Within r2SCAN, Sc3MgPd4 in I4/mmm, no. 139 is found to have a Sc 3d electron count per atom (filled states) of 1.8, a band center ε_3d − EF of occupied Sc states of -2.51 eV, a Pd 4d electron count per atom (filled states) of 9.4 and a band center ε_4d − EF of occupied Pd states of -3.62 eV.

HfNb2Ga4 in I4/mmm, no. 139 was studied in r2SCAN, where its Hf 5d electron count per atom (filled states) equals 3.0, its band center ε_5d − EF of occupied Hf states equals -2.14 eV, its Nb 4d electron count per atom (filled states) equals 4.4, its band center ε_4d − EF of occupied Nb states equals -2.38 eV, its Ga 4s electron count per atom (filled states) equals 1.0 and its band center ε_4s − EF of occupied Ga states equals -7.30 eV.

Ca3Al3SbSi2O14 in P321, no. 150 was studied in r2SCAN, where its Al 3p electron count per atom (filled states) equals 0.7, its occupied Al 3p band centre relative to the VBM equals -3.44 eV, its Sb 5s electron count per atom (filled states) equals 0.7, its occupied Sb 5s band centre relative to the VBM equals -7.49 eV, its Sb 5p electron count per atom (filled states) equals 1.1 and its occupied Sb 5p band centre relative to the VBM equals -4.26 eV.

Within r2SCAN, Mg2GaAs in Cm, no. 8 is found to have a Ga 4s electron count per atom (filled states) of 1.1, a band center ε_4s − EF of occupied Ga states of -6.99 eV, a Ga 4p electron count per atom (filled states) of 2.6, a band center ε_4p − EF of occupied Ga states of -3.15 eV, an As 4s electron count per atom (filled states) of 1.8 and a band center ε_4s − EF of occupied As states of -11.67 eV.

B2 PuRu was studied in r2SCAN, where its Pu 6d electron count per atom (filled states) equals 2.4, its band center ε_6d − EF of occupied Pu states equals -2.63 eV, its Pu 5f electron count per atom (filled states) equals 5.2, its band center ε_5f − EF of occupied Pu states equals -1.40 eV, its Ru 4d electron count per atom (filled states) equals 7.2 and its band center ε_4d − EF of occupied Ru states equals -2.39 eV.

Ba2Ag3InGa4 in P-4m2, no. 115 was studied in r2SCAN, where its In 5p electron count per atom (filled states) equals 2.3, its band center ε_5p − EF of occupied In states equals -3.11 eV, its Ga 4s electron count per atom (filled states) equals 1.4, its band center ε_4s − EF of occupied Ga states equals -5.92 eV, its Ga 4p electron count per atom (filled states) equals 2.5 and its band center ε_4p − EF of occupied Ga states equals -2.23 eV.

K5Cd3F12 in P-62m, no. 189 was studied in r2SCAN, where its K 3p electron count per atom (filled states) equals 6.0, its band center ε_3p − EF of occupied K states equals -9.84 eV, its Cd 4d electron count per atom (filled states) equals 9.9, its band center ε_4d − EF of occupied Cd states equals -5.16 eV, its F 2p electron count per atom (filled states) equals 5.7 and its band center ε_2p − EF of occupied F states equals -1.47 eV.

Within r2SCAN, Ca4BiO(PO4)3 in P2_1/m, no. 11 is found to have a Bi 6s electron count per atom (filled states) of 1.9, an occupied Bi 6s band centre relative to the VBM of -7.88 eV, a Bi 6p electron count per atom (filled states) of 1.3, an occupied Bi 6p band centre relative to the VBM of -3.70 eV, a P 3p electron count per atom (filled states) of 1.0 and an occupied P 3p band centre relative to the VBM of -5.56 eV.

Within r2SCAN, Ti4AlGeC2 in P-6m2, no. 187 is found to have a Ti 3d electron count per atom (filled states) of 2.8, a band center ε_3d − EF of occupied Ti states of -2.46 eV, an Al 3p electron count per atom (filled states) of 2.4, a band center ε_3p − EF of occupied Al states of -2.54 eV, a Ge 4s electron count per atom (filled states) of 1.5 and a band center ε_4s − EF of occupied Ge states of -8.75 eV.

Within r2SCAN, MoPd12In3 in P4/mmm is found to have a Mo 4d electron count per atom (filled states) of 5.0, a band center ε_4d − EF of occupied Mo states of -3.04 eV, a Pd 4d electron count per atom (filled states) of 9.3, a band center ε_4d − EF of occupied Pd states of -2.76 eV, an In 5s electron count per atom (filled states) of 1.1 and a band center ε_5s − EF of occupied In states of -5.92 eV.

Within r2SCAN, BaCa4Ag2 in P2_1/m, no. 11 is found to have a Ba 5p electron count per atom (filled states) of 6.0, a band center ε_5p − EF of occupied Ba states of -14.53 eV, an Ag 4d electron count per atom (filled states) of 9.9 and a band center ε_4d − EF of occupied Ag states of -5.02 eV.

La2AgAu4Ge3 in P-4m2, no. 115 was studied in r2SCAN, where its Au 5d electron count per atom (filled states) equals 9.6, its band center ε_5d − EF of occupied Au states equals -5.20 eV, its Ge 4s electron count per atom (filled states) equals 1.5, its band center ε_4s − EF of occupied Ge states equals -8.85 eV, its Ge 4p electron count per atom (filled states) equals 3.1 and its band center ε_4p − EF of occupied Ge states equals -3.34 eV.